Calculations on Na on the Li site (Na_{Li}) in Li₂TlBiCl₆ (R-3) (substituted fraction x = 1/6) with r2SCAN meta-GGA yield a calculated maximum gap around the Fermi energy of 3.747 eV and a calculated occupied-unoccupied gap of 3.747 eV.